r2SCAN+rVV10//rev-vdW-DF2 gives scission of surface-bound CH₂NH into surface-bound CH₂ and NH on Rh(111) (remark: not checked against measurements; the slab's lower magnetic state isn't used) a ΔE_rxn (species adsorbed separately) of -0.39 eV.

PBEsol ΔSCF on r2SCAN+rVV10 geometries predicts that an N atom (bonded to 2 C and Al, and to Si of the surface) of intact adsorbed Al(NMe2)3 on amorphous SiO₂ bearing 4.1 OH groups per square nanometer (coverage = 0.69/nm2) (remark: not checked against measurements; one small patch, and a learned potential made the glass; the surface is metastable, as it has a lower form; at best metastable, as a reacted form is lower) has a N 1s CLS (reference: N bonded to 2 C and Al in gas-phase Al(N(CH3)2)3) of 0.83 eV.

scalar-relativistic LDA predicts that a neutral Sc atom interacting with a second neutral Sc atom in vacuum (lowest-lying state found, measured from the free-atom dissociation limit) (remark: not checked against measurements) has an E_int at R = 0.5 Å of 896.4 eV, an E_int at R = 0.6 Å of 528.8 eV, an E_int at R = 0.7 Å of 312.3 eV, an E_int at R = 0.8 Å of 183.0 eV, an E_int at R = 0.9 Å of 113.9 eV and an E_int at R = 1 Å of 74.54 eV.

a collision-limit estimate on PBE0-D3(BJ) gives the gas-phase reaction WOBr4 → WBr4 + O (remark: not checked against measurements) a log10 k∞ (s⁻¹), upper bound, 200 °C of -43.4, a log10 k∞ (s⁻¹), upper bound, 300 °C of -32.9 and a log10 k∞ (s⁻¹), upper bound, 400 °C of -25.5.

optB88-vdW//rev-vdW-DF2 gives SiH₂N(C(CH₃)(NCH₃))(CH₃)* on Ir(111) (remark: the same calculation in rev-vdW-DF2 missed its lab check) a formation energy w.r.t. CH₄(g) + NH₃(g) + SiH₄(g) + H₂(g) of 1.20 eV.

r2SCAN+rVV10 predicts that Si(OEt)4 adsorbed on Ge(100)-(2×1), with one Cl on each dimer atom (undissociated, 0.78 molecules/nm²) has a deformation energy of the surface of 0.00 eV, an adsorbate strain energy (distortion/interaction analysis) of 0.03 eV, a ΔE_int of the deformed adsorbate and slab of -0.60 eV and a nonlocal dispersion contribution to the adsorption energy of -0.41 eV.

ωB97X-D3(BJ) gives the gas-phase ligand exchange IrCp(CO)2 + AlH3 → IrH(CO)2 + AlH2Cp an internuclear separation of the reacting Ir–C bond in the first reactant of 2.24 Å, a MBO of the reacting Ir–C bond in reactant 1 of 1.81, a Hirshfeld stockholder charge of the first reactant's iridium atom of 0.04 e, a d(Al–H) of the reacting bond in the second reactant of 1.59 Å, a MBO(Al–H) for the reacting bond in the second reactant of 0.95 and a Hirshfeld partial charge on the Al atom of the second reactant of 0.49 e.

DFT-LDA gives rock salt AlN with Mg on 2.08% of the cation sites and O on 2.08% of the anion sites (stress-free, one quasi-random Al47MgN47O cell) (remark: the same calculation in r2SCAN+rVV10 missed its lab check) a ΔE vs. wurtzite (B4) of 183.8 meV per formula unit.

RPBE-D3(0) on r2SCAN+rVV10 geometries predicts that one CO molecule on free-standing monolayer h-BN with a ten-atom hole (two fused rings) whose 8 rim atoms each carry one H (the relaxed defect's two sides differ, and one is called the upper) (remark: r2SCAN+rVV10 missed its lab check on the few such cases measured; partly strain, at r2SCAN+rVV10's lattice constant; only a gas that has settled in a well meets a barrier) has a ΔE (free gas → permeation TS) of -0.036 eV.

transition-state theory on r2SCAN+rVV10 predicts that HfCl4 adsorbed on a full inhibitor layer of aniline (bound by aniline + OH* → C6H6N* + H2O; 3.6 per nm²) on wurtzite CoO(0001) with 5.7 bridging OH per nm² (a model of cobalt's native oxide) (1.40 nm² cell, gas at 10 Pa) (remark: not checked against measurements; with estimated vibrations) has a base-10 logarithm of the equilibrium fractional coverage of the intact adsorbate at 250 °C, without reactions of 0.0.

PBEsol on HSE06 geometries predicts that Ti-site Fe (Fe_{Ti}) in rutile (titanium dioxide) (charge +2, spin 2, about Cs symmetry, nucleus: Ti with 6 O at 1.86 to 2.08 Å, 2.98 Å from the atom with the most spin) (remark: not checked against measurements) has a nuclear quadrupole coupling constant CQ of ⁴⁷Ti of 14.0 MHz.

RPBE on r2SCAN geometries predicts that Hf migration by the vacancy mechanism in CuAl2 in I4/mcm (on Al's site, paired with a vacancy of Al) (remark: the same calculation in r2SCAN missed its lab check) has an activation energy of diffusion at a fixed vacancy concentration of 0.60 eV.

PBEsol ΔSCF on r2SCAN+rVV10 geometries gives an F atom (bonded to Si of the surface; one of 2 alike) of reacted SF6 (split into F4S (with no bond to the surface) and 2 × F (on Si)) on Si0.5Ge0.5(100)-(2×1), with one H on each dimer atom (coverage 0.82 per nm²) (remark: not checked against measurements; one random arrangement of the alloy; other products may be lower) a F 1s core-level shift (CLS) from the line of F bound to S in gas-phase SF₆ of -4.30 eV.

rev-vdW-DF2 predicts that outward diffusion of O at the Cu(111) surface (the most weakly bound atom of an adsorbed layer of 5.9 O atoms/nm² (3 per cell), with the others left on the surface, from its most stable site 2.15 to 4.3 Å deep to that up to 2.15 Å deep) (remark: not checked against measurements; metastable, as a structure with another adatom moved lies lower; a lower minimum on the inner side makes the barrier from there higher; the saddle leads to a state with another adatom moved) has a pre-exponential factor k0 of the rate coefficient at 300 °C of 4.3e+12 s⁻¹.

HSE06 (relaxed in HSE06) gives vacant O site in low-density amorphous InGaZnO₄ (mass density 4.75 g/cm³) (remark: a learned potential made the glass; not checked against measurements) a standard deviation among sites of the lowest single-hop migration barrier of the vacancy, charge state +2 of 0.35 eV.

transition-state theory with Eckart tunneling on CCSD(T)//ωB97X-D3(BJ) gives the metathesis reaction GeH₄ + AlCl₃ → GeH₃Cl + AlHCl₂ in the gas phase (remark: not checked against measurements; its basis overbinds saddles with such heavy atoms, so the barrier is probably too low) a log10(k∞/cm³ molecule⁻¹ s⁻¹) at 100 °C of -25.3, a log10(k∞/cm³ molecule⁻¹ s⁻¹) at 200 °C of -22.6, a log10(k∞/cm³ molecule⁻¹ s⁻¹) at 300 °C of -20.8 and a log10(k∞/cm³ molecule⁻¹ s⁻¹) at 400 °C of -19.5.

DD-r2SCAN predicts that Au at an interstitial site (Auᵢ) in diamond cubic silicon (μ_tot(q = 0) = 1 μB, μ_tot(q = -1) = 0 μB, q = -1 in a metastable atomic configuration) (remark: one charge is never the lowest (negative U); such values missed their lab check) has an emission FWHM at 0 K for electron capture in charge state 0 of 0.04 eV and a 0 K emission peak width (FWHM) for capture of a VBM hole by the -1 charge state of 0.04 eV.

r2SCAN-D4//ωB97X-D3(BJ) predicts that gaseous CoO(OH) (name: hydroxooxocobalt) (remark: not checked against measurements; the double hybrid and the other functionals disagree) has a vertical ionisation energy (VIE) of 10.32 eV.

LAK on r2SCAN geometries predicts that a Zn atom (bonded to 4 O; to 6 O without the defect; 3.92 Å from the defect) at an O vacancy (charge 0; the missing O was bonded to 1 Ga and 3 Zn; nearest metals Zn at 1.5 Å, Zn at 1.6 Å, Zn at 1.9 Å, Ga at 2.6 Å and Zn at 3.1 Å) in amorphous In-Ga-Zn oxide (In:Ga:Zn = 1:3:6) (remark: such values missed their lab check; a learned potential made the glass; includes a lasting rearrangement of the glass) has a ⁶⁷Zn quadrupolar coupling constant C_Q of 23.5 MHz.

r2SCAN meta-GGA gives an O atom (bonded to 2 Ga and 1 Zn; 3.01 Å from the defect) at an O vacancy holding one H (charge -1; as H on metal; the missing O was bonded to 3 Ga; nearest metals Ga at 1.4 Å, Ga at 1.6 Å, Ga at 2.2 Å, Ga at 3.4 Å and Zn at 3.4 Å) in a-GaZnO (Ga:Zn = 2:1) (remark: such values missed their lab check; a learned potential made the glass; metals trap two of the electrons, and in HSE06 such forms are almost never as stable as charge +1) a ¹⁷O quadrupole coupling C_Q (eQV_zz/h) of 5.72 MHz and an electric field gradient asymmetry parameter of 0.37.

r2SCAN on r2SCAN+rVV10 geometries predicts that intact adsorbed pyridine on clean GaAs(110) surface (coverage = 0.74/nm2) has a vacuum level (VL) shift due to the adsorbate, referenced to the adsorbate-free surface of -1.05 eV.

transition-state theory on r2SCAN+rVV10 (no better than guessing on published processes) predicts that the initial uptake of PCl3 with no inhibitor on Ge(100)-(2×1), with one H on each dimer atom versus amorphous SiO2 with 4.1 OH per nm² (precursor at 10 Pa) (remark: this method missed its lab check on sticking probabilities; first steps on ideal surfaces, not a film's selectivity; one patch of a glass that a learned potential made; the limits are for a further step that takes 1 s or no time; the slab has a lower form; this approach missed its lab check on selectivity; uptake on H-terminated Ge may be too low) has a log10 relative uptake rate (H-terminated Ge vs. SiO₂, 400 °C, lower limit) of -7.7, a log10 relative uptake rate (H-terminated Ge vs. SiO₂, 500 °C, lower limit) of -8.4, a log10 relative uptake rate (H-terminated Ge vs. SiO₂, 600 °C, lower limit) of -8.9, an upper limit of the log10 uptake rate ratio, H-terminated Ge vs. SiO₂, at 400 °C of 0.3, an upper limit of the log10 uptake rate ratio, H-terminated Ge vs. SiO₂, at 500 °C of 0.3 and an upper limit of the log10 uptake rate ratio, H-terminated Ge vs. SiO₂, at 600 °C of 0.3.

HSE06 + Boltzmann transport with a constant mean free path predicts that Mg2Rh in I4/mmm (r2SCAN structure) (remark: the same calculation in r2SCAN missed its lab check) has an ordinary RH (B ∥ a, B → 0, 295 K) of 0.555 ×10⁻¹⁰ m³/C, an ordinary weak-field Hall coefficient at 295 K with the field along the c axis (negative for electron-like carriers) of 3.73 ×10⁻¹⁰ m³/C and an ordinary Hall coefficient R0 in the weak-field limit at 295 K, averaged over directions (negative for electron-like carriers) of 1.61 ×10⁻¹⁰ m³/C.

DFT (PBEsol) gives Sc-doped wurtzite GaN with Sc on 16.7% of cation sites, filling adjacent (0001) planes one after another (Ga₄₀Sc₈N₄₈ supercell, zero stress) (remark: the same calculation in r2SCAN+rVV10 missed its lab check) an ε∞ perpendicular to c of 6.14 and a high-frequency dielectric constant parallel to the c axis of 6.19.

HSE06 on r2SCAN geometries predicts that an O atom (bonded to 1 In, 1 Ga and 2 Zn; 2.88 Å from the defect) at an O vacancy holding two H (charge +2; as one H on metal and a hydroxyl; the missing O was bonded to 1 Ga and 2 Zn; nearest metals Ga at 1.8 Å, Zn at 1.9 Å, Zn at 2.9 Å, Ga at 3.3 Å and Zn at 3.4 Å) in non-crystalline In–Ga–Zn oxide with [In]:[Ga]:[Zn] = 1:1:4 (remark: such values missed their lab check; a learned potential made the glass) has a ¹⁷O quadrupole coupling C_Q (eQV_zz/h) of 2.09 MHz.

r2SCAN ΔSCF on r2SCAN+rVV10 geometries gives a surface Co atom (bonded to 9 Co, and to Cl of the adsorbate; 0.1 Å above the adsorbate-free surface's top heavy atom; one of 3 alike) beside reacted HCl (split into Cl (on Co) and H (on Co)) on adsorbate-free Co (0001) facet (coverage = 1.19/nm2) (remark: its calibration, in a metal, may not carry over; other products may be lower; about the mean of a spin-split line) a Co 2p3/2 binding energy (referenced to the Fermi level, calibrated to one measured line) of 778.28 eV.

r2SCAN+rVV10 predicts that one Kr atom in amorphous Si-O-C network in which 9% of the atoms are C and none are H (model stoichiometry Si₄₂C₁₀O₆₄) (saddle point at the diffusion bottleneck in one simulation cell, ring of 6 Si + 1 C + 5 O, center 1.8 Å from the nearest unperturbed host atom, closest contact d(Kr–O) = 2.51 Å) (remark: the glass is a bond-switching model) has a net Bader charge of the krypton atom of 0.02 e, a displacement of the most displaced atom of the amorphous host of 0.80 Å and an E_strain (glass) of 1.76 eV.

r2SCAN meta-GGA predicts that an O atom (bonded to 3 Ga; 2.82 Å from the defect) at an O vacancy (charge +2; the missing O was bonded to 3 Ga and 1 Zn; nearest metals Ga at 1.9 Å, Zn at 2.4 Å, Ga at 2.4 Å, Ga at 2.5 Å and Ga at 3.2 Å) in amorphous Ga-Zn oxide (Ga:Zn = 5:1) (remark: not checked against measurements; a learned potential made the glass; without the cell's charged background, about 0.2 eV higher per unit of positive charge; with the core hole its sign may differ) has an initial-state O 1s binding energy relative to the average for oxygen in the defect-free film of 0.06 eV and an O 1s BE shift (initial state only, same atom, defective minus pristine) of 0.02 eV.

ωB97M-V//ωB97X-D3(BJ) predicts that the separation of Ir(NH₃)⁺ into Ir⁺ and NH₃ fragments in vacuum (remark: not checked against measurements; a ground state's spin is unsure) has a D(0 K) of 3.12 eV.

harmonic transition-state theory on optB88-vdW//rev-vdW-DF2 predicts that the dissociation step *Al(C₂H₅)₃Cl → *Al(C₂H₅)₂Cl + *C₂H₅ on the (110) facet of IrAl terminated by both Al and Ir (remark: the same calculation in rev-vdW-DF2 missed its lab check on barriers; a bond is so stretched that an adsorbate may be little more than its pieces; the barrier may be far too high, as the path may not begin at the reactant's lowest pose; the path may not begin at the reactant's pose; no saddle was found on the path) has a log10 k_fwd (s⁻¹) at 200 °C of 10.4, a log10 k_fwd (s⁻¹) at 300 °C of 11.0 and a log10 k_fwd (s⁻¹) at 400 °C of 11.5.

rev-vdW-DF2 predicts that N on Se's site in free-standing monolayer WSe2 (2H) under 4% biaxial tension has an equilibrium charge state at midgap of 0.00 e.

rev-vdW-DF2 predicts that the reaction cyclo[CH2CH2CH2CH2CH]* → cyclo[CH2CH2CH2CHCH]* + H* on Al-terminated γ-TiAl(110) (remark: this method missed its lab check) has an energy barrier for the surface reaction from the adsorbed initial state of 0.82 eV.